At the VASP (PBE+U) level, AlN doped with calcium shows an E_t − E_v of 1.197 eV, a h⁺ capture barrier of 0.219 eV and a temperature of the DLTS peak of 575 K.
According to VASP (PBE, rigid bands), H|Si1Ge1|H at −1% strain with 25×10¹² holes per cm² has a Stark-induced change in the band gap of -68 meV.
According to r²SCAN+rVV10, Y2MgOs in Fm-3m, cubic has an atomic volume of 21.9 Å³ per atom.
At the DFT code (r²SCAN) level, the Rh contact on (110)-oriented GaP shows a Schottky barrier height for electrons of 1.51 eV.
At the HSE06 defect energies in mass-action equilibrium level, Cu2O, doped with 10^18 cm⁻³ Na, grown at 830 °C with anion share 1 shows a log₁₀ of the concentration of compensating charges in cm⁻³ of 13.65.
At the hybrid DFT (HSE06) level, Zn3S2F2 in Cm, monoclinic shows a calculated direct band gap of 3.47 eV.
According to DFT (r2SCAN), Si: silicon with 1 As and 1 B added, and 1 Si removed, in charge state −1, structure 78688b has an energy change from the start of -1.08 eV.
According to r²SCAN+rVV10, Ca2Th3 in P-3m1, trigonal (remark: the magnetic order is undecided) has a max. atomic moment of 0.06 Bohr magnetons, a saturation magnetization of 0.02 T, a spin polarization ratio at the Fermi energy (absolute value) of 4 % and an energy of the lowest non-ferromagnetic order relative to the ferromagnetic state of 0.8 meV per magnetic atom.
At the DFT (r2SCAN) level, ZrNbSnSb in P21, monoclinic shows a magnetic moment per atom of 0.00 Bohr magnetons per atom.
According to our DFT code (PBE), Ir Σ5(310) with Ca has a grain boundary energy of -0.079 J m-2, a solute segregation energy of -2.42 eV per solute, a segregation energy of the least favorably bound solute of -2.42 eV and an excess volume per GB area ΔV/A of 1.16 Å.
At the r²SCAN+rVV10 level, SrRuP in P4/nmm, tetragonal shows a magnetic moment per atom of 0.00 Bohr magnetons per atom.
According to DFT (r2SCAN), Mg2ScAlO5 in P63/mmc, hexagonal has an E_form of -3.27 eV atom⁻¹.
According to DFT (r2SCAN), YRhSb in Pnma, orthorhombic has a magnetic moment per atom of 0.00 Bohr magnetons per atom.
According to DFT (r2SCAN), Y3SbO7 in Cmcm, orthorhombic has a calculated direct band gap of 4.10 eV.
At the DFT (r2SCAN) level, PaCu4Al8 in I4/mmm, tetragonal shows a density of 5.93 g/cm^3, a formation energy with respect to competing phases of -6 meV atom⁻¹, an atomization energy per atom of 4.17 eV atom⁻¹ and a density of states at the Fermi level of 0.47 per eV per atom.
According to DFT (PBE), LiLa2Ir3 in R-3m, rhombohedral has a calculated band gap E_g of 0.00 eV.
According to DFT (r2SCAN), a (102) slab of CaRh2P2 in I4/mmm, tetragonal has a vacuum work function of 4.06 eV.
According to DFT (r2SCAN), La2O2ICl in P4mm, tetragonal has an atomic volume of 23.3 Å³ per atom.
According to DFT (PBE), a (211) slab of Th2Al in I4/mcm, tetragonal has a surface energy of 1.18 J m-2.
At the r²SCAN+rVV10 level, NaIn2Cl3 in Cmmm shows an atomic volume of 26.6 Å³ per atom.
According to r²SCAN+rVV10, Tl2Mg2Te3 in R-3m, rhombohedral has an E_form of -0.68 eV atom⁻¹.
At the DFT (r2SCAN) level, LiBaPO4 in P63 shows a magnetic moment per atom of 0.00 Bohr magnetons per atom.
According to r²SCAN+rVV10, a (100) slab of BaIn2SiTe6 in I422, tetragonal has an ionization energy of 5.24 eV.
According to DFT (r2SCAN), Os2B3 in P63/mmc, hexagonal has an E_form of -0.27 eV atom⁻¹.
At the r²SCAN+rVV10 level, a (101) slab of BaOsO5 in P4, tetragonal shows a surface energy of 0.20 J m-2.
At the r²SCAN+rVV10 level, Ac3SbSe3 in Pnma, orthorhombic shows an E_form of -2.01 eV atom⁻¹.
According to DFT (r2SCAN), SmSF in P4/nmm has an E_form of -3.38 eV atom⁻¹.
At the DFT (PBEsol) level, Cd knocked out of AlAs at −2.5% strain shows a Frenkel pair formation energy of 3.67 eV.
At the r²SCAN+rVV10 level, the (101) surface of ZrMoRu2 in I4/mmm shows a vacuum work function of 3.37 eV.
According to DFT (r2SCAN), WB2P4 in P63mc, hexagonal has a bulk modulus K of 164 GPa.
At the HSE06+D3 level, CuBe2AlTe4 in I-42m, tetragonal shows an E_form of -0.41 eV atom⁻¹.
According to our DFT code (PBEsol), GaN: GaN with 1 C and 1 Mg added, and 2 Ga and 1 N removed, in charge state −2, structure 4b38c0 has an energy change from the start of -0.13 eV.